Calculated properties

[r2SCAN+rVV10] BaMgGeH [P4/nmm]: mean atomic volume = 23 Å3/atom
[r²SCAN] rhombohedral Bi2MgGeO6 [R3, no. 146]: mean atomic volume = 12 Å3/atom
[PBE] tetragonal Li5RuRhSi3 [I-4m2, no. 119]: mean atomic volume = 16 Å3/atom
[PBEsol] trigonal Th3C2Te [P-3m1, no. 164]: mean atomic volume = 22 Å3/atom
[B3LYP] Cu3Cl4 [I-42m]: mean atomic volume = 24 Å3/atom
[PBEsol] trigonal SnNb2CCl2 [P-3m1, no. 164]: mean atomic volume = 19 Å3/atom
[r2SCAN+rVV10] trigonal AcMgSnH [P3m1, no. 156]: mean atomic volume = 23 Å3/atom
[r2SCAN+rVV10] monoclinic LaBiNb2O8 [C2, no. 5]: mean atomic volume = 13 Å3/atom